Computed values

Compound  Space group  Functional  Remark  Formation enthalpy [eV/atom]  observed
LaPd2Ga  P63/mmc  HSE06  doubtful: it includes the strain energy of another functional's geometry  -1.0  -
ordered Mg₀.₇₅Cd₀.₂₅S  P4̄3m  PBEsol  -  -1.2  -
ordered In₀.₄Ga₀.₂Al₀.₄N  I4̄m2  PET-OMat-S+D3(BJ) (machine-learned potential)  -  -0.7  -
La3PbN2  I4/mmm  r2SCAN  -  -1.3  -
LiInGa₄Se₈  P4̄2m  PET-OMAD-S (machine-learned potential)  -  -0.6  -
La₂SnI₂  R3̄m  TPSS  doubtful: it includes the strain energy of another functional's geometry  -1.3  -
Pb₃Hg₄STe₆  R3m  PBEsol  -  -0.1  -
C₆H₅IN₂  P1̄  r²SCAN+D3(BJ)  -  0.0  -
platinum ditelluride  P6₃/mmc  RPA@r²SCAN  -  -0.1  PtTe2 (P-3m1): formation enthalpy -0.202 eV/atom (298 K)
Sr4Hg5La  P4/mmm  r²SCAN+rVV10  -  -0.6  -
PbSr₂RhO₅  Immm  r2SCAN  -  -1.9  -
IrNi₅CuAu  Immm  MACE-MPA-0 (machine-learned potential)  -  0.1  -